Computed values

1. AuCu7O4 (P2/m): GGA-PBEsol average Au-site bond length (2 nearest neighbors) 2.043 Å